Calculated properties

compound, symmetry, case, theory, work function [eV]
strontium tin antimonide (Sr₂SnSb₂), P4/mbm, "(100)-oriented surface, thickness t = 16.4 Å", PBEsol, 3.00